Calculations on MoSTe (space group R3m) (-3% biaxial strain in the (0001) plane) with PBE0 yield a calculated minimum direct band gap of 2.276 eV.